With a mean-field microkinetic model on optB88-vdW//rev-vdW-DF2 (worse than guessing on published processes), we obtain for Ir(100) surface under thermal ALD of Ir with Ir(CH2CHCH2)3, O3 and H2 supplied in turn (doses: 10 Pa for 2 s then 100 Pa for 10 s then 100 Pa for 10 s, with 5 s purges) (remark: this model missed its lab check; the model has no sink for the precursor's carbon, so any that stays limits growth; no growth of Ir; that may be false, as this functional puts deposition too far uphill) a net Ir atom uptake per ALD cycle at 100 °C of 0.086 atoms/nm².